When a free-standing (001) film of 6 cation layers cut from θ (C2/m) Al2O3 (indexed on a 11.8 × 2.9 × 5.6 Å cell, 2×1 cell, with 2 H2O taken up on each face per 34 Å² cell) is calculated with r2SCAN+rVV10 (remark: not checked against measurements), the relative energy (bulk R3̄c corundum plus free H₂O at 0 K taken as zero) is 47.2 meV per cation and the energy of the crystal that it was cut from relative to the bulk α (corundum, R-3c) phase is 76.9 meV per cation.